| crystal | space group | system | functional | remark | E<sub>b</sub> of the most stable configuration found (E<sub>b</sub> > 0 for attraction) [eV] |
|---|---|---|---|---|---|
| cubic Cu | Fm-3m | substitutional Mg-Cl pair (both on Cu sites), 108-site supercell | PBEsol on rescaled r²SCAN geometries | the same calculation in r2SCAN missed its lab check on indium's pairs in Cu and Ag | 0.216 |